DFT results

According to PBEsol, the neutral point defect V(La) in scheelite NbLaO4 (24-atom supercell, elemental reference states) has a defect formation enthalpy ΔHf of 14.8 eV.